{"formula": "clean Si(001)-2×1", "case": "band of the scissor of AsH2 bonded to Si (one mode per cell) at the reacting site after the step AsH3(g) → AsH2* + H* (at the two atoms of one dimer (bare Si and bare Ge)), 2.4 nm² cell", "xc": "GGA-PBEsol", "remark": "not checked against measurements; the product may have lower forms; rough, from few k-points", "IR intensity per cell summed over both in-plane directions [km/mol]": 35}
{"formula": "α-cristobalite SiO2(101) with 4.9 single silanols per nm²", "case": "band of the rock of CH3 bonded to In (mixed with the motion of the slab's own bonds; 4 modes per cell) at the reacting site after the step O-H* + InMe3 → O-InMe2* + CH4, 1.6 nm² cell", "xc": "r²SCAN+rVV10", "remark": "not checked against measurements; the product may have lower forms; less sure, as it couples to atoms that were held", "out-of-plane IR intensity per cell [km/mol]": 67}